First-principles data

crystal, case, method, remark, result
O diffusion along the Σ11 (113)[1-10] symmetric tilt grain boundary in bcc Mo, -, r2SCAN meta-GGA, this method missed its lab check, barrier to interstitial diffusion of O along [1-10] 0.66 eV; barrier to interstitial diffusion of O along [33-2] 2.78 eV
O diffusion along the coincidence interface of Ru(0001) with TiN(001), "coincidence-site match of 16:11 surface cells, θ = 4.3°, TiN strain 3.1%, -0.2%", r2SCAN meta-GGA, this method missed its lab check; an idealized interface, barrier to interstitial diffusion of O along [2-1-10] 1.60 eV; barrier to interstitial diffusion of O along [01-10] 1.60 eV
O diffusion along the coincidence interface of Mo(110) with two sheets of graphene, "16:22 coincidence cell, 6.2° rotation, graphene strained -0.1% and -2.6%", RPBE+D4, the same calculation in r2SCAN missed its lab check; an idealized interface; its electronic state is unsure; its dispersion energy is unsure, barrier to interstitial diffusion of O along [-111] 1.43 eV; barrier to interstitial diffusion of O along [1-12] 1.43 eV
interfacial diffusion of O at the Ir(111)/TaN(0001) coincidence interface with Ta-terminated WC-type TaN, "coincidence-site match of 16:13 surface cells, θ = 13.9°, TaN strain 2.7%, 2.7%", r2SCAN meta-GGA, this method missed its lab check; an idealized interface, barrier to interstitial diffusion of O along [-101] 2.82 eV; barrier to interstitial diffusion of O along [1-21] 2.82 eV
O diffusion along the bcc W Σ3[1-10](111) STGB, -, DFT (PBEsol), the same calculation in r2SCAN missed its lab check, barrier to interstitial diffusion of O along [1-10] 1.61 eV; barrier to interstitial diffusion of O along [11-2] 1.61 eV